compound  system  method  remark  binding energy Eb of the germanium 3d5/2 level with respect to the vacuum level of the surface without adsorbates (calibrated to one measured line) [eV]  ΔBE(Ge 3d5/2) vs. the substrate peak [eV]
bare (100)-oriented germanium surface with asymmetric dimers in a primitive (2×2) pattern  surface Ge atom (bonded to 3 Ge, and to N of the adsorbate; 0.6 Å below the adsorbate-free surface's top heavy atom; one of 2 alike) beside intact adsorbed Hf(NMe2)4, areal coverage of 0.78 per square nanometer  PBEsol ΔSCF on r2SCAN+rVV10 geometries  its lab check passed, but had no case like this; a 3p hole stands in for the 3d one  33.96  0.14